Calculated properties

Within r²SCAN+U+rVV10, FeClF6 (P2_1, #4) is found to have a Néel temperature of 120 K, a magnetic ordering temperature in the mean-field approximation of 302 K, a Weiss temperature of -315 K, a bandwidth of the spin-wave dispersion of 31 meV, a fastest spin-wave speed of 11 km s⁻¹ and a lowest spin-wave speed c_min of 0.24 km s⁻¹. Au4Y3Si2 (C2/m, #12) was studied in DFT-r2SCAN, where its ε″ (interband, 3 eV) equals 7.4 and its ε″ (interband, 5 eV) equals 9.3.